Q: What does DD-PBE0 on HSE06 geometries give for a F-for-O substitution paired with a Be-for-Ga substitution in beta-gallium oxide (C2/m) (charge +1, spin 1/2, on the Ga site with 4 O at a mean 1.84 Å and the O site with 3 Ga at a mean 1.91 Å, about C1 symmetry, nucleus: Ga with 6 O at 1.91 to 2.13 Å, 2.13 Å from the atom with the most spin) (remark: the isotropic part lacks core polarization)?
A: The isotropic hf interaction constant a of ⁶⁹Ga is -32.4 MHz and the ⁶⁹Ga anisotropic hyperfine parameter b (A∥ = a + 2b) is -0.37 MHz.